DFT results

Q: What does r2SCAN+rVV10 give for Dy1 K1 S2 (R-3m, rhombohedral) (at 300 K)?
A: The median mean free path of heat-carrying phonons is 26 nm, the v_median of heat-carrying phonons is 2.3 km/s and the median τph (heat carriers) is 12 ps.

Q: What does DFT-r2SCAN give for Cu1 Ga1 Hg2 S4 (I-4, tetragonal) (at 300 K)?
A: The median mean free path of heat-carrying phonons is 30 nm, the v_median of heat-carrying phonons is 1.6 km/s and the median τph (heat carriers) is 15 ps.

Q: What does DFT-r2SCAN give for SrO (strontium monoxide) (P63/mmc, hexagonal) (at 600 K)?
A: The median mean free path of heat-carrying phonons is 14 nm, the v_median of heat-carrying phonons is 2.9 km/s and the median τph (heat carriers) is 3.3 ps.

Q: What does DFT-r2SCAN give for NiAs-type PtSn (P63/mmc, hexagonal) (at 300 K)?
A: The median mean free path of heat-carrying phonons is 36 nm, the v_median of heat-carrying phonons is 1.7 km/s and the median τph (heat carriers) is 15 ps.

Task: estimate the DFT-r2SCAN result for In3 Ir1 (Pnma, orthorhombic) (at 600 K).
Answer: median mean free path of heat-carrying phonons 12 nm, v_median of heat-carrying phonons 1.9 km/s and median τph (heat carriers) 5.6 ps

Q: What does r2SCAN+rVV10 give for In2 Mn1 S3 Se1 (P1, triclinic) (at 600 K)?
A: The median mean free path of heat-carrying phonons is 42 nm, the v_median of heat-carrying phonons is 2.1 km/s and the median τph (heat carriers) is 19 ps.

Q: What does DFT-r2SCAN give for Hf1 Mg2 N4 Zr1 (P2/m, monoclinic) (at 600 K)?
A: The median mean free path of heat-carrying phonons is 15 nm, the v_median of heat-carrying phonons is 4.0 km/s and the median τph (heat carriers) is 3.7 ps.

Q: What does r2SCAN+U give for CrSnO(BO3) (Pnma) (at 600 K)?
A: The median mean free path of heat-carrying phonons is 49 nm, the v_median of heat-carrying phonons is 3.2 km/s and the median τph (heat carriers) is 14 ps.

Q: What does DFT-r2SCAN give for Fe1 Ir3 (Pm-3m, cubic) (at 600 K)?
A: The median mean free path of heat-carrying phonons is 7.8 nm, the v_median of heat-carrying phonons is 2.3 km/s and the median τph (heat carriers) is 3.6 ps.

Task: estimate the r2SCAN+U result for F6 Fe1 Ti1 (P-1, triclinic) (at 300 K).
Answer: median mean free path of heat-carrying phonons 5.9 nm, v_median of heat-carrying phonons 2.7 km/s and median τph (heat carriers) 2.3 ps

Task: estimate the DFT-r2SCAN result for BaSi4O9 (P-6c2) (at 600 K).
Answer: median mean free path of heat-carrying phonons 3.2 nm, v_median of heat-carrying phonons 3.0 km/s and median τph (heat carriers) 1.1 ps

Task: estimate the r2SCAN+U result for Y2CoPdO6 (P21/c) (at 600 K).
Answer: median mean free path of heat-carrying phonons 14 nm, v_median of heat-carrying phonons 3.1 km/s and median τph (heat carriers) 3.7 ps

Task: estimate the r2SCAN+U result for Na3Co2SbO6 (C2/m) (at 300 K).
Answer: median mean free path of heat-carrying phonons 30 nm, v_median of heat-carrying phonons 3.5 km/s and median τph (heat carriers) 7.7 ps

Task: estimate the r2SCAN+rVV10 result for Ba3 Pt1 S2 (Immm, orthorhombic) (at 300 K).
Answer: median mean free path of heat-carrying phonons 34 nm, v_median of heat-carrying phonons 1.5 km/s and median τph (heat carriers) 24 ps

Q: What does DFT-r2SCAN give for Cu1 Pt2 S4 (P2/m, monoclinic) (at 600 K)?
A: The median mean free path of heat-carrying phonons is 58 nm, the v_median of heat-carrying phonons is 2.4 km/s and the median τph (heat carriers) is 22 ps.

Q: What does DFT-r2SCAN give for K1 O2 Pr1 (R-3m, rhombohedral) (at 300 K)?
A: The median mean free path of heat-carrying phonons is 20 nm, the v_median of heat-carrying phonons is 3.0 km/s and the median τph (heat carriers) is 6.4 ps.

Q: What does DFT-r2SCAN give for Bi1 Mg2 Na3 O6 (C2/m, monoclinic) (at 600 K)?
A: The median mean free path of heat-carrying phonons is 12 nm, the v_median of heat-carrying phonons is 3.3 km/s and the median τph (heat carriers) is 3.3 ps.

Task: estimate the DFT-r2SCAN result for hexagonal InGaO3 (P63/mmc, hexagonal) (at 300 K).
Answer: median mean free path of heat-carrying phonons 110 nm, v_median of heat-carrying phonons 3.4 km/s and median τph (heat carriers) 27 ps

Q: What does DFT-r2SCAN give for Ba1 Cr1 F1 Se2 (P21/m, monoclinic) (at 300 K)?
A: The median mean free path of heat-carrying phonons is 20 nm, the v_median of heat-carrying phonons is 2.0 km/s and the median τph (heat carriers) is 8.9 ps.

Q: What does DFT-r2SCAN give for GdMoN3 (C2/c) (at 600 K)?
A: The median mean free path of heat-carrying phonons is 12 nm, the v_median of heat-carrying phonons is 2.5 km/s and the median τph (heat carriers) is 4.6 ps.

Q: What does DFT-r2SCAN give for delta-Ni2Al3 (P-3m1, trigonal) (at 600 K)?
A: The median mean free path of heat-carrying phonons is 22 nm, the v_median of heat-carrying phonons is 4.1 km/s and the median τph (heat carriers) is 4.6 ps.

Q: What does r2SCAN+rVV10 give for Ca4 Sb2 Te1 (I-42d, tetragonal) (at 600 K)?
A: The median mean free path of heat-carrying phonons is 11 nm, the v_median of heat-carrying phonons is 2.3 km/s and the median τph (heat carriers) is 3.8 ps.

Q: What does r2SCAN+U give for Ca3 Mg1 Mn1 O6 (R-3c, rhombohedral) (at 600 K)?
A: The median mean free path of heat-carrying phonons is 11 nm, the v_median of heat-carrying phonons is 4.2 km/s and the median τph (heat carriers) is 2.0 ps.

Q: What does DFT-r2SCAN give for pyrochlore praseodymium stannate (at 600 K)?
A: The median mean free path of heat-carrying phonons is 46 nm, the v_median of heat-carrying phonons is 3.4 km/s and the median τph (heat carriers) is 9.9 ps.